First-principles data

1. the second transition state in the aqueous cleavage of the Si-Sb bond of SiH2(OH)-SbH2 (a cluster model of antimony-doped silicon) by water (helped by NH3), 3 further explicit waters, etchant at 1 mol/L, associative path; at this point: Si-Sb breaks: ωB97M-V/SMD//B3LYP-D4 WBI of the Si–Sb bond to the leaving group 0.76, IAO atomic charge at the Si centre 1.03 e, IAO atomic charge on the departing Sb atom -0.10 e